| Formula | Symmetry | Functional | Result |
|---|---|---|---|
| Li₃SbS₃ | Pna2₁, no. 33 | r²SCAN | density 2.88 g/cm³; energy above competing phases -5 meV/atom; cohesive energy 3.41 eV/atom |
| KICl | I4/mmm, no. 139 | r²SCAN | density 2.95 g/cm³; cohesive energy 2.60 eV/atom |
| LiTaWO6 | P-421m | GGA-PBE | density 7.41 g/cm³; energy above competing phases 6 meV/atom; cohesive energy 6.56 eV/atom |
| CuMoTe2Cl | P-3m1 | r2SCAN+rVV10 | density 6.50 g/cm³; energy above competing phases 92 meV/atom; cohesive energy 3.68 eV/atom |
| Tl₂CdGeTe₄ | I-42m, no. 121 | r2SCAN+rVV10 | density 7.24 g/cm³; energy above competing phases -14 meV/atom; cohesive energy 2.84 eV/atom |
| Ti2Al5Si | P-4m2 | r²SCAN | density 3.55 g/cm³; energy above competing phases -4 meV/atom; cohesive energy 4.44 eV/atom; states at Fermi level 0.27 per eV per atom |
| Gd₂MoO₆ | P-1, no. 2 | GGA-PBE | density 7.03 g/cm³; energy above competing phases 11 meV/atom; cohesive energy 6.49 eV/atom |
| U₂Os₃Si | P6₃/mmc, no. 194 | r²SCAN | density 17.58 g/cm³; cohesive energy 7.08 eV/atom; states at Fermi level 1.00 per eV per atom |
| Sr3Ru2O7 | Ccce | r²SCAN | density 6.09 g/cm³; energy above competing phases -1 meV/atom; cohesive energy 5.39 eV/atom; states at Fermi level 0.24 per eV per atom |
| ScMg₂Cu | Cmcm, no. 63 | r²SCAN | density 3.33 g/cm³; cohesive energy 2.94 eV/atom; states at Fermi level 0.671 per eV per atom |
| BaSiH₂ | Pnma, no. 62 | r²SCAN | density 3.80 g/cm³; energy above competing phases 27 meV/atom; cohesive energy 3.29 eV/atom |
| Ra₃CoO₅ | P6₃mc, no. 186 | r2SCAN+U | density 7.84 g/cm³; energy above competing phases 91 meV/atom |
| RbAuCl₃ | C2/m, no. 12 | r2SCAN+rVV10 | density 4.59 g/cm³; energy above competing phases -1 meV/atom; cohesive energy 2.97 eV/atom |
| CoCrS₂ | R-3m, no. 166 | GGA-PBE | density 5.04 g/cm³; energy above competing phases 282 meV/atom; cohesive energy 4.12 eV/atom; states at Fermi level 0.45 per eV per atom |
| ZnMn₂O₃ | Cmc2₁, no. 36 | r²SCAN | density 4.91 g/cm³; energy above competing phases 13 meV/atom; cohesive energy 4.54 eV/atom |
| Y₃Te₄ | R-3m, no. 166 | GGA-PBE | density 5.37 g/cm³; energy above competing phases 64 meV/atom; cohesive energy 4.53 eV/atom; states at Fermi level 0.28 per eV per atom |